First-principles data

Crystal, Case, Functional, Remark, O 1s BE shift (initial state only) vs. mean O BE of the defect-free film [eV], Defect-induced initial-state shift in the O 1s binding energy of the same atom [eV]
amorphous InGaZnO₄ with a low mass density of 5.24 g cm⁻³, "O atom (bonded to 1 In and 3 Zn; 2.96 Å from the defect) at interstitial H (charge +1; as a hydroxyl; nearest metals Ga at 2.4 Å, Zn at 2.7 Å, Zn at 2.9 Å, Zn at 2.9 Å and Ga at 3.1 Å)", r2SCAN meta-GGA, "not checked against measurements; a learned potential made the glass; without the cell's charged background, about 0.2 eV higher per unit of positive charge; with the core hole its sign may differ", 0.10, 0.08